PF3* → PF2* + F* on Ru(0001) by rev-vdW-DF2 (remark: this method missed its lab check) -> energy barrier for the surface reaction from the adsorbed initial state 0.91 eV, transition-state level on the energy profile, with the gas-phase reactant as zero -0.90 eV
CH2(ads) → CH(ads) + H(ads) on RhAl(110) with mixed Al/Rh termination by optB88-vdW//rev-vdW-DF2 (remark: the same calculation in rev-vdW-DF2 missed its lab check) -> energy barrier for the surface reaction from the adsorbed initial state 0.65 eV
formation of Al(N(CH3)3)* and H* from AlH(N(CH3)3)* on the (111) face of iridium by RPBE//rev-vdW-DF2 (remark: a bond is so stretched that an adsorbate may be little more than its pieces) -> energy barrier for the surface reaction from the adsorbed initial state 0.14 eV
breakdown of Al(CH2CHCH2)(CH3) already adsorbed on Al/Co-terminated CoAl(110) into Al(CH2CHCH2)* and CH3* by optB88-vdW//rev-vdW-DF2 (remark: the same calculation in rev-vdW-DF2 missed its lab check) -> energy barrier for the surface reaction from the adsorbed initial state 0.91 eV
COH* → CO* + H* on the Sc/Si-terminated ScSi(010) surface (lattice constants c < a < b) by RPBE//rev-vdW-DF2 (remark: the program warned about an electronic state) -> energy barrier for the surface reaction from the adsorbed initial state 0.48 eV
Rh(CH2CHCH2)3* → Rh(CH2CHCH2)2(CH2CHCH)* + H* on Rh(111) by rev-vdW-DF2 (remark: this method missed its lab check; it probably has a faster way to split) -> energy barrier for the surface reaction from the adsorbed initial state 0.60 eV, transition-state level on the energy profile, with the gas-phase reactant as zero -0.69 eV
the reaction CH3CHCHC* → CH3CCHC* + H* on Co(0001) by RPBE//rev-vdW-DF2 -> energy barrier for the surface reaction from the adsorbed initial state 0.60 eV
SiI3N(C(CH3)(NCH(CH3)2))(CH(CH3)2)* → SiI2N(C(CH3)(NCH(CH3)2))(CH(CH3)2)* + I* on the Ni-terminated δ-Ni2Si(100) surface (axes b < a < c) by optB88-vdW//rev-vdW-DF2 (remark: the same calculation in rev-vdW-DF2 missed its lab check; a lower, chelated state may have been missed; further bonds break past the saddle) -> energy barrier for the surface reaction from the adsorbed initial state 0.09 eV
SiBr2N(CH3)2(ads) → N(CH3)2(ads) + SiBr2(ads) on C54-phase TiSi2(111) with Si termination by RPBE//rev-vdW-DF2 -> energy barrier for the surface reaction from the adsorbed initial state 0.52 eV
reaction W((CH3)3CN)2(N(CH3)2)2* → W((CH3)3CN)(N(CH3)2)2* + (CH3)3CN* on Si-terminated tetragonal WSi2(112) by RPBE//rev-vdW-DF2 -> energy barrier for the surface reaction from the adsorbed initial state 2.21 eV, transition-state level on the energy profile, with the gas-phase reactant as zero 2.13 eV
reaction Mo((CH3)3CN)2(N(CH3)2)2* → Mo(CH3C(CH2)(CH3)N)((CH3)3CN)(N(CH3)2)2* + H* on Mo(110) precovered with 24.0 B per nm², slab area 1.75 × 10⁻¹⁴ cm² per cell by r2SCAN+rVV10//rev-vdW-DF2 (remark: the same calculation in rev-vdW-DF2 missed its lab check on clean surfaces' barriers; the search may have missed a lower arrangement of the layer) -> energy barrier for the surface reaction from the adsorbed initial state 1.63 eV, transition-state level on the energy profile, with the gas-phase reactant as zero -2.46 eV
the reaction SiH2CH3* → CH3* + SiH2* on Ru/Si-terminated CsCl-type RuSi(110) by r2SCAN+rVV10//rev-vdW-DF2 (remark: the same calculation in rev-vdW-DF2 missed its lab check) -> energy barrier for the surface reaction from the adsorbed initial state 1.30 eV
reaction Co(CO)3(NO)* → Co(CO)3* + NO* on Co/Si-terminated CoSi(100) precovered with 6.8 Cl per nm², slab area 1.17 × 10⁻¹⁴ cm² per cell by RPBE//rev-vdW-DF2 (remark: the surface itself rearranges; a bond is so stretched that an adsorbate may be little more than its pieces; the layer rearranges into a higher form than its reference, and a lower one may exist; the reactant is unbound in this method, so this means little) -> energy barrier for the surface reaction from the adsorbed initial state 1.15 eV
reaction H2* → 2 H* on Si-terminated CoSi2(111) precovered with 13.5 Si per nm², slab area 1.12 × 10⁻¹⁴ cm² per cell by optB88-vdW//rev-vdW-DF2 (remark: the same calculation in rev-vdW-DF2 missed its lab check on clean surfaces' barriers; the saddle has no imaginary mode on a rigid slab) -> energy barrier for the surface reaction from the adsorbed initial state 0.77 eV, reverse Ea relative to isolated adsorbed products 1.50 eV, transition-state level on the energy profile, with the gas-phase reactant as zero 0.68 eV
breakdown of CHCHCHCC already adsorbed on Ni/Si-terminated NiSi(111) into CHCHCH* and C2* by rev-vdW-DF2 (remark: this method missed its lab check) -> energy barrier for the surface reaction from the adsorbed initial state 1.52 eV
reaction CH3NCH* → CH3N* + CH* on Mo/Si-terminated tetragonal MoSi2(110) by RPBE//rev-vdW-DF2 -> energy barrier for the surface reaction from the adsorbed initial state 1.27 eV